Crystal  Symmetry  Theory  Vzz(Ag) [×10²¹ V/m²]  Ag-site field-gradient asymmetry parameter  Vzz(Te) [×10²¹ V/m²]  Te-site field-gradient asymmetry parameter
ErAgTe2  P-42_1m  r2SCAN+rVV10  4.43  0.00  11.8  0.92